DFT results

Task: estimate the DFT-LDA result for a neutral As vacancy (site 6 of 6) in In3Ga4PAs6 (R3m) (42-atom cell) (remark: doubtful: the moment doesn't fit the electron count, so bands are partly filled on this k-mesh).
Answer: total spin moment ms of the cell 0.703 μB and max. atomic spin moment ms 0.126 μB

Task: estimate the GGA-PBEsol result for a neutral In-on-Ca antisite defect in Ca₃CoIn₃Sn₂ (P6̄2m, no. 189) (calculated in a cell of 27 atoms).
Answer: D(E) averaged from about 0.4 eV below to about 0.4 eV above EF 0.408 states/eV per atom

Q: What does GGA-PBEsol give for neutral N in an interstitial position in MoCo₃Si₄ (R3, no. 146) (calculated in a cell of 32 atoms)?
A: The D(E) averaged from about 0.4 eV below to about 0.4 eV above EF is 0.698 states/eV per atom.

Task: estimate the AM05 result for WAlO4 (Cmmm) (remark: doubtful: the cell's symmetry or starting geometry may have kept it from a lower structure).
Answer: D(E) averaged from about 0.4 eV below to about 0.4 eV above EF 0.205 states/eV per atom